* CoZnTe₂ in P3̄m1, -0.75% uniaxial strain along [11-20]: AM05 average DOS within approximately ±0.2 eV of the Fermi level 0.686 states/eV per atom, average band velocity magnitude at EF 4.489 10⁵ m/s, elastic strain energy 0.267 meV per atom, stress along the uniaxial loading direction (positive for tension) -0.554 GPa
* Ni₄ZnO₅ in Immm, +3% biaxial strain in the (001) plane: rigid-ion Morse (force field) elastic strain energy 18.68 meV per atom, ⟨σ∥⟩ (tension positive) 10.42 GPa
* MgSnGe₂Sb₄ in Cm, -3% uniaxial strain along [010]: SCAN calculated electronic band gap 0.00 eV
* Mg₂ZnO₃ in P3̄m1, -1% uniaxial strain along [0001]: HSE06@PBE calculated smallest direct gap 5.167 eV